crystal & symmetry & case & functional & remark & result \\
\hline
K$_{2}$CoS$_{2}$ & #72 & substitutional rubidium on the potassium site, 1 out of 12 & r2SCAN+rVV10 & not the ground state; doubtful: it includes the strain energy of another functional's geometry & energy of substitution 0.03 eV \\
β-NiB$_{4}$O$_{7}$ & - & substitutional germanium on the boron site (site 2 of 2), dopant: Ge, 12.5% & PBEsol & - & calculated maximum bandgap in the neighbourhood of the Fermi energy 0.891 eV; calculated HOMO-LUMO energy gap ΔE$_{HL}$ 0.000 eV \\